Crystal  Symmetry  System  Functional  Remark  Result  experimental value
cubic Ca2Ta2O7 (calcium tantalum oxide)  #227  -  an optimally tuned hybrid with spin-orbit coupling  -  theoretical band gap 4.65 eV  -
orthorhombic intermetallic Sr2Au3In2  #63  -  r2SCAN meta-GGA  -  ρ 9.15 g/cm³; formation energy ΔEcp relative to the most competing phases 3 meV/atom; cohesive energy Ec 3.38 eV atom⁻¹; electronic density of states at the Fermi level N(EF) 0.41 per eV per atom  -
chalcopyrite InAgTe2  -  -  HSE06+D3  -  theoretical smallest valence-to-conduction band separation at the same k-point 1.12 eV; theoretical SOC-corrected band gap 0.88 eV; ρ 6.14 g/cm³; formation energy ΔEcp relative to the most competing phases -11 meV/atom  smallest direct gap 1.12 eV (300 K, absorption), band gap 0.96 eV (chalcopyrite), density 6.12 g/cm³ (chalcopyrite, X-ray)
orthorhombic Hf3BN2  #71  (103) facet  r2SCAN meta-GGA  -  γ_surf 1.66 J m-2  -
NbSeOF7  Pnma  (100) surface  r2SCAN+rVV10  -  ionization energy 9.98 eV  -
trigonal Sn3TeS2  #164  -  rev-vdW-DF2  -  mean atomic volume 26.9 A^3/atom  -
rhombohedral Na2AgGdBr6 (sodium silver gadolinium bromide)  #148  -  r2SCAN+rVV10  the magnetic order is undecided  magnetic moment 0.70 μB per atom  -
Na4Ge2Te5  P-1  -  HSE06 hybrid DFT  -  theoretical band gap 1.72 eV  -